Within r2SCAN-D4//ωB97X-D3(BJ), gaseous SrI2 (name: strontium diiodide) (remark: not checked against measurements; probably a little low, as the bonds to iodine come out too short) is found to have a vertical electron affinity EA_v of 1.08 eV and an anion vertical detachment energy of 1.35 eV.

V_O + 2 F near the a-HfO₂/a-InGa₃Zn₂O₈ interface (2.0 Å from interface 1 on the amorphous HfO₂ side) was studied in HSE06 (remark: one site in one model; includes a wider rearrangement of the stack; a lower structure may be missing; not checked against measurements), where its ΔE_pass relative to F₂ molecules, E_F at mid-gap of a-InGa₃Zn₂O₈ (negative = exothermic) equals -3.76 eV and its ΔE for passivation by 2 HF with H₂ released, negative if exothermic, E_F at mid-gap of a-InGa₃Zn₂O₈ equals 2.05 eV.

Within rev-vdW-DF2//r2SCAN+rVV10, the reaction O-H* + AlHMe2 → O-AlMe2* + H2 (first ligand exchange) on α-cristobalite SiO₂(101) surface with 4.9 single silanol groups/nm² (simulation box cross-sectional area: 1.63 nm2) (remark: r2SCAN+rVV10 missed its lab check on barriers) is found to have an activation energy from the adsorbed state of 0.59 eV, an energy of the transition state with respect to the infinitely separated reactants of -0.60 eV and a transition-state energy relative to the adsorbed products of 1.48 eV.

An O atom (bonded to 1 Si at 1.61 Å and 2 Hf at 2.25 to 2.31 Å; 4.6 Å from the defect's centre; 0.2 Å into the monoclinic HfO2 from the interface) at an O vacancy with 2 La in place of 2 Hf beside it (charge -1; spin moment 1 μB; 0.9 Å into the monoclinic HfO2 from the interface) in a stack of m-HfO₂(001)/a-SiO₂ heterostructure was studied in HSE06 ΔSCF (remark: atoms' shifts narrowly missed their lab check; one small model of the interface; the mean of any spin-split line; includes a wider rearrangement of the stack), where its ΔBE (O 1s, same atom, with defect minus without) equals -0.18 eV.

the complexation reaction [Si(OH)₄] + C₇H₆O₃ ⇌ [Si(C₇H₅O₃)(OH)₃] + H₂O in aqueous medium (ligand, in any protonation state: salicylate) was studied in PBE0-D3(BJ)/SMD//B3LYP-D4 with 12 explicit outer waters (remark: not checked against measurements, and ωB97M-V/SMD's mean absolute error on binding constants is 1.8 log units), where its log K at 25 °C equals -4.1.

ScCpCl adsorbed on Sc/Si-terminated ScSi(010) (axes c < a < b) was studied in rev-vdW-DF2 (remark: this method missed its lab check; the program warned about an electronic state), where its E_form using solid Sc and CH₄, HCl and H₂ gases as references equals 1.20 eV.

gaseous AlCl(SMe)⁻ (singlet, anion of: chloro(methanethiolato)aluminium) was studied in ωB97X-D3(BJ), where its ZPE correction equals 1.090 eV, its harmonic frequency of the softest vibrational mode equals 83 cm^-1 and its harmonic wavenumber of the highest-frequency mode equals 3119 cm^-1.

A freestanding NW (wire axis ∥ [110], D = 0.76 nm) of Cu in #225 (10 atoms per unit cell, T = 300 K, transport along the wire axis) was studied in r2SCAN (remark: not checked against measurements), where its conductance in the ballistic limit (Fermi energy shifted by -0.2 eV) equals 7.96 G₀, its conductance in the ballistic limit (Fermi energy shifted by -0.1 eV) equals 8.00 G₀, its conductance in the ballistic limit (Fermi energy shifted by +0.1 eV) equals 7.99 G₀ and its conductance in the ballistic limit (Fermi energy shifted by +0.2 eV) equals 7.85 G₀.